Calculated properties

TPSS predicts that GeSb$_{2}$Se$_{2}$Te$_{2}$ (R-3m) (at p = 1 GPa) has a D(E) averaged from about 0.2 eV below to about 0.2 eV above E$_{F}$ of 0.465 states/eV per atom.
DFT (r2SCAN) gives Sc4PdPt3 (R-3m) (on the lattice of Sc4PdNi3) a D(E) averaged from about 0.2 eV below to about 0.2 eV above E$_{F}$ of 0.557 states/eV per atom.
r2SCAN+rVV10 predicts that Co2Pt7 (P-31m) has a D(E) averaged from about 0.2 eV below to about 0.2 eV above E$_{F}$ of 0.806 states/eV per atom, a spin polarization ratio near the Fermi energy of -20.86 % and a largest atomic spin magnetic moment of 2.239 μB.
DFT (PBEsol) predicts that Bi$_{2}$LaPb (P4/mmm) (remark: doubtful) has a D(E) averaged from about 0.2 eV below to about 0.2 eV above E$_{F}$ of 0.599 states/eV per atom and a ⟨v$_{F}$⟩ of 6.942 10⁵ m/s.
rMS-RPBEl gives CuNiPtSc (Pmmm) a D(E) averaged from about 0.2 eV below to about 0.2 eV above E$_{F}$ of 0.234 states/eV per atom and a ⟨v$_{F}$⟩ of 4.050 10⁵ m/s.
r2SCAN+rVV10 gives CoO$_{2}$Pd delafossite (strained +4.5% in shear between [1-100] and [0001]) a D(E) averaged from about 0.2 eV below to about 0.2 eV above E$_{F}$ of 0.120 states/eV per atom, a strain energy per atom of 3.856 meV per atom and a shearing stress (τ) of 2.722 GPa.
DFT (LDA) gives CoIr$_{2}$Y$_{2}$ (Immm) (at p = 15 GPa) a D(E) averaged from about 0.2 eV below to about 0.2 eV above E$_{F}$ of 0.994 states/eV per atom, a spin polarization ratio near the Fermi energy of -40.65 % and a largest atomic spin magnetic moment of 0.666 μB.
WC predicts that Co$_{2}$MoTi (I4/mmm) (at p = 10 GPa) has a D(E) averaged from about 0.2 eV below to about 0.2 eV above E$_{F}$ of 1.075 states/eV per atom and a ⟨v$_{F}$⟩ of 3.474 10⁵ m/s.
BEEF-vdW predicts that STeY$_{2}$ (P6$_{3}$/mmc) has a D(E) averaged from about 0.2 eV below to about 0.2 eV above E$_{F}$ of 0.296 states/eV per atom.
DFT (LDA) gives Re$_{2}$Se$_{3}$Te (P3m1) a D(E) averaged from about 0.2 eV below to about 0.2 eV above E$_{F}$ of 1.028 states/eV per atom.
DFT (r2SCAN) predicts that GeLa$_{4}$Mg$_{3}$ (P4/mmm) has a D(E) averaged from about 0.2 eV below to about 0.2 eV above E$_{F}$ of 0.937 states/eV per atom.
hybrid DFT (HSE06) gives ditantalum boride (I4/mcm) a D(E) averaged from about 0.2 eV below to about 0.2 eV above E$_{F}$ of 0.324 states/eV per atom.